Simulation summary

At the DFT-PBE level, the (111) surface of L12 NbZn3 (Pm-3m) (d_slab = 6.8 Å) shows a work function of 4.09 eV. At the DFT-PBE level, the (101) surface of BaCr2As2 (I4/mmm) (d_slab = 11.5 Å) (remark: not the ground state) shows a work function of 3.73 eV. According to DFT-PBE, the (010) surface of Fe3Co (Cmmm) (d_slab = 5.9 Å) has a work function of 4.00 eV. At the DFT-PBEsol level, the (0001) surface of LiHg3 (P63/mmc) (9.6 Å film) shows a work function of 4.07 eV. According to DFT (r2SCAN), the (10-10) surface of HfFeGe (P-62m) (11.2 Å film) (remark: doubtful) has a work function of 4.04 eV. According to DFT-PBEsol, the (100) surface of MnFeCo (Fmm2) (4.1 Å film) has a work function of 4.06 eV. At the DFT-PBE level, the (100) surface of MgCuO2 (Pmn21) (d_slab = 5.0 Å) shows a work function of 4.75 eV. According to DFT-PBEsol, the (110) surface of NiIn4 (Ccce) (d_slab = 5.4 Å) has a work function of 4.19 eV. At the DFT (LDA) level, the (110) surface of ZrTiSi4 (F222) (d_slab = 4.3 Å) shows a work function of 3.91 eV. At the AM05 level, the (110) surface of YSc2N3 (I4/mmm) (d_slab = 9.3 Å) (remark: doubtful) shows a work function of 2.89 eV. According to DFT-PBE, the (0001) surface of Mn3Sn (P63/mmc) (d_slab = 6.5 Å) has a work function of 4.37 eV. At the DFT (r2SCAN) level, the (10-10) surface of V2AlC MAX phase (d_slab = 7.6 Å) shows a work function of 4.06 eV. At the DFT-PBEsol level, the (100) surface of FeB-type HfSi (Pnma) (10.3 Å film) shows a work function of 2.85 eV. According to WC, the (010) surface of Nb4As3P (Cm) (d_slab = 8.5 Å) has a work function of 4.45 eV. At the DFT (r2SCAN) level, an isolated sheet of NbWTe3Se shows a work function of 5.06 eV. According to DFT (r2SCAN), a thin (110)-oriented layer of GeSe2 (roughly 7 angstroms thick) has a work function of 4.91 eV.